* NH3* + F* → NH2* + HF* step on the (001) facet of the η2 phase of CuAl with Al/Cu termination, Miller indices referred to axes b < c < a: RPBE//rev-vdW-DF2 (remark: a lower minimum lies just before the saddle) transition-state energy relative to the separately adsorbed reactants 1.86 eV
* amorphous ternary oxide containing gallium and zinc in a mole ratio of 1 to 2, nearest metal to an H on metal at interstitial H (charge -1): LAK on r²SCAN geometries (remark: such values missed their lab check; a learned potential made the glass; some sites include a lasting rearrangement of the glass; most sites probably have a lower form) zinc-67 quadrupolar coupling magnitude C_Q averaged across 22 sites where the atom is zinc 21.5 MHz, 22-site minimum of the magnitude of C_Q = eQV_zz/h for Zn-67 where the atom in question is Zn 10.6 MHz, 22-site maximum of the magnitude of C_Q = eQV_zz/h for Zn-67 where the atom in question is Zn 36.5 MHz, ⁶⁷Zn NQCC (C_Q) magnitude scatter (1σ, N = 22 Zn sites) 6.8 MHz, average of abs(C_Q) for zinc-67 over the 19 sites where it is bound to 3 O and 1 H 21.6 MHz, average of abs(C_Q) for zinc-67 over the 3 sites where it is bound to 4 O and 1 H 20.8 MHz
* orthorhombic antimony trisulfide, Cu interstitial defect, Δμ_i = 0 for all elements, relative to the elemental phases: rev-vdW-DF2 with HSE06 band edges (remark: a lower state may be missing; not checked against measurements) defect formation energy with E_F halfway between the VBM and CBM 0.16 eV, energetically most favorable charge state, Fermi level halfway between VBM and CBM 1 e
* clean GaAs (110), reaction PH3(g) → PH2* + H* (dissociative adsorption; PH2 goes to the Ga atom and H to the As atom) at two top atoms that face each other across a trough (bare Ga and bare As), 1.35 nm² slab cell: HSE06-D3(BJ)//r²SCAN+rVV10 (remark: r2SCAN+rVV10 missed its lab check on barriers) activation energy with respect to the adsorbed reactant 0.69 eV, transition state energy with respect to the isolated reactants -0.27 eV, activation energy of the reverse reaction 0.15 eV
* surface step Mo(N(CH3)2)4(NH3)* → Mo(N(CH3)2)4* + NH3*, β-Mo2N(001), Mo/N termination: rev-vdW-DF2 (remark: this method puts whole depositions too far uphill; the program warned about an electronic state) surface reaction energy ΔE, each adsorbate in its own cell -0.96 eV
* bixbyite In2O3 [Ia-3], Sc on In's site, C2-symmetric In site, charge +2, no free-carrier scattering, 1e20 defects/cm³: HSE06 (partly with r²SCAN force constants) + T-matrix and Boltzmann transport (remark: the same calculation in r2SCAN missed its lab check on dopants that give free carriers; the defect's scattering is probably a little low) κ_L at 200 K 18.3 W/m·K, κ_L at 400 K 8.50 W/m·K, κ_L at 600 K 5.85 W/m·K
* (111) SrZrO3/BaZrO3 perovskite SL, 3/1 periodicity in cation planes, stress-free cell, space group P21, pseudocubic frame with a ≤ b ≤ c: GGA-PBEsol (remark: not checked against measurements) average polar shift of Zr in the a direction 0.000 Å, mean polar displacement Δ_Zr along b 0.005 Å, mean Zr polar displacement ⟨u_c⟩ 0.005 Å
* formation of Cl⁻ and neutral TiCl3(thf) by DEA to TiCl4(thf) in the gas phase, thf: tetrahydrofuran: B2GP-PLYP-D3(BJ)//ωB97X-D3(BJ) (remark: not checked against measurements) thermochemical reaction threshold ΔE(0 K) -0.25 eV
* rutile titanium dioxide [No. 136], Os atom occupying a Ti lattice site, charge 0, spin 1, about D2h symmetry, nucleus: O with 3 Ti at 1.90 to 1.99 Å, 5.39 Å from the atom with the most spin, mean of 4 alike: r²SCAN on HSE06 geometries local spin population from Voronoi analysis 0.003 electrons
* bare Ru(0001), C atom (bonded to H, 2 C and Ru; one of 5 alike) of intact adsorbed RuCp2, coverage 0.99 per nm²: r²SCAN ΔSCF on r²SCAN+rVV10 geometries (remark: its lab check passed, but had no case like this; partly dissociated, with a bond stretched by over 18%; a charge-transfer final state, so the main line may lie higher) C 1s core-level binding energy relative to E_F (calibrated against one experimental peak) 284.82 eV
* α-quartz silica [No. 154], Cu interstitial defect paired with a B atom occupying a Si lattice site, spin-polarized, total moment 1 μB at charge state -1 and 0 μB at charge state -2, not the lowest-energy structure but a metastable one at charge state -1: r²SCAN (remark: it has rearranged away from the named sites; one charge is never the lowest (negative U)) total mass-weighted distortion ΔQ (-1/-2) 4.80 amu^½ Å, largest single-atom relaxation between charge states -1 and -2 0.38 Å
* ScAl7N8 [Cm], Mn on Sc's site, an ordered alloy: HSE06 (remark: this method missed its lab check on levels) no-phonon line energy for electron trapping by the defect in charge state 0 2.85 eV, Franck–Condon shift for electron capture at charge 0 0.84 eV, avg. phonon energy (e⁻ capture at q = 0) 87 meV, Huang–Rhys factor (lower bound) for electron capture in the 0 charge state 9.7, classical activation energy for non-radiative electron capture by a centre of charge 0 1.20 eV, photoluminescence peak energy for radiative recombination of a conduction-band electron with the defect in charge state 0 2.01 eV
* bare W(110), C atom (bonded to 2 H and 2 C; C-C 1.52 Å) of intact adsorbed BuSH, coverage 0.88 per nm²: PBEsol ΔSCF on r²SCAN+rVV10 geometries (remark: not checked against measurements; at best metastable, as a reacted form is lower; the hole is probably overscreened in this small cell; a charge-transfer final state, so the main line may lie higher) core-level C 1s binding-energy shift (relative to C bonded to 2 H and 2 C in gaseous BuSH, 1.52 and 1.53 Å from its heavy neighbours, after adding the adsorbate-free surface's work function) -0.81 eV
* zinc-blende BP [F-43m], interstitial Ti, charge +1, 3 unpaired electrons, no free-carrier scattering, 1e20 defects/cm³: r²SCAN + T-matrix and Boltzmann transport (remark: this method missed its lab check on dopants that give free carriers; leaves out scattering by the defect's spin or reorientation) lattice thermal conductivity κ_L at 300 K with the defect modeled as a massless force-constant perturbation 245 W/m·K
* w-aluminum nitride, Sc atom occupying an Al lattice site paired with a Ca atom occupying an Al lattice site, charge +1, spin 1, about Cs symmetry, nucleus: Al with 4 N at 1.85 to 1.91 Å, 1.91 Å from the atom with the most spin, mean of 2 alike: HSE06 (remark: the isotropic part lacks core polarization) smallest-magnitude principal value of the ²⁷Al hyperfine tensor -13.2 MHz, ²⁷Al principal hyperfine constant A_ii (middle in magnitude) -14.2 MHz, ²⁷Al principal hyperfine constant A_ii (largest in magnitude) -14.5 MHz
* vanadium on Mo's site beside O on Te's site in free-standing monolayer 2H-MoTe2: r²SCAN+rVV10 (remark: a lower bound, as the guest's own compounds aren't counted; not checked against measurements) ΔE_f(q = 0) at the Mo-rich limit, with μ_V set by V(bcc) and μ_O by O2(g) -2.40 eV, ΔE_f(q = 0) at the Te-rich limit, with μ_V set by V(bcc) and μ_O by O2(g) -2.73 eV
* exchange reaction IrCl3(g) + SiH2I2(g) → IrCl2I(g) + SiH2ClI(g): r²SCAN-D4//ωB97X-D3(BJ) (remark: not checked against measurements; strong spin-orbit coupling is left out) Δ_rH(298 K) -65.7 kJ/mol
* clean GaN(10-10), ordered monolayer of the thiol C6H5F9S (R-SH → RS* + H*, R = 1H,1H,2H,2H-perfluorohexyl, H* on a surface anion): rev-vdW-DF2 (remark: not checked against measurements; a small difference, which magnifies errors) differential reaction energy per molecule from 2.03 to 2.43 molecules/nm² (negative = favorable) -2.8 eV, differential reaction energy per molecule from 2.43 to 3.04 molecules/nm² (negative = favorable) -3.2 eV
* rutile tin dioxide [No. 136], Co atom occupying a Sn lattice site, charge 0, spin 1/2, about D2h symmetry, nucleus: O with 1 Co at 1.92 Å and 2 Sn at 2.11 Å, 1.92 Å from the atom with the most spin, mean of 2 alike: HSE06 ¹⁷O Fermi contact term -2.08 MHz, anisotropic ¹⁷O hyperfine coupling constant b (A∥ = a + 2b) -11.8 MHz, nuclear quadrupole coupling constant of ¹⁷O 7.51 MHz, EFG asymmetry parameter η 0.74, local spin population from Voronoi analysis 0.003 electrons
* α-Al2O3 [R-3c], Y on Al's site next to Zn on Al's site, in its lowest form at each charge: HSEsol (remark: the supercell may bias an open shell's anisotropy; not checked against measurements) slope of the defect formation energy versus biaxial strain in the (001) plane (tensile positive) for charge state 0 -536 meV/%, lowest slope of formation energy vs. tensile strain among defect orientations, uniaxial stress along [100], charge 0 -228 meV/%, strain sensitivity of the defect formation energy under [100] uniaxial tensile stress, signed maximum over orientations (q = 0) -162 meV/%
* I adsorbed on clean Nb(110), coverage 1.1 nm⁻², lateral cell area of 0.92 nm²: r²SCAN+rVV10 q_I from Bader charge analysis, averaged over added I with 4 Nb in the first coordination shell -0.58 e, average I–Nb distance for added I with 4 bonded Nb neighbours 3.029 Å
* decomposition of surface-bound CFO to surface-bound CO and fluorine adatom on Rh(100): RPBE//rev-vdW-DF2 (remark: the saddle is mainly another motion than the bond's breaking) intrinsic activation energy of the surface step, from the adsorbed reactant 0.21 eV
* Zr–O bond-breaking reaction of the ZrO2 model cluster Zr(OH)3-OZr(OH)3 with AcOH in water, 3 additional explicit water molecules, 1 M etchant, pathway in which the metal first binds the incoming group: ωB97M-V/C-PCM//B3LYP-D4 (remark: this method missed its lab check; includes the metal's uptake of water; the metal may hold too few waters; forms with a further bridge, which can be much lower, were left out) G_rel of the reactant complex (RC) at 25 °C, with the infinitely separated reactants set to zero -91.0 kJ/mol, G_rel of the Zr–O bond-forming, H-transfer transition state TS1 (25 °C, zero at separated reactants) -84.1 kJ/mol, Gibbs free energy at 25 °C of intermediate Int1 (after the metal binds a new ligand other than water, before bond cleavage) referenced to the infinitely separated reactants -160.1 kJ/mol, relative Gibbs energy ΔG of INT2 (bond uncleaved, incoming non-water group bound to the metal, 25 °C, separated reactants as zero) -111.3 kJ/mol, G_rel of the 3rd TS (Zr-O bond-breaking step, T = 25 °C, zero at isolated reactants) -100.8 kJ/mol, ΔG of the product complex vs. separated reactants (25 °C) -116.4 kJ/mol
* gas-phase dissociative electron attachment e⁻ + TaO(OH)(OtBu)2 → Ta(OH)(OtBu)2⁻ + O: r²SCAN-D4//ωB97X-D3(BJ) (remark: not checked against measurements) thermochemical reaction threshold ΔE(0 K) 8.42 eV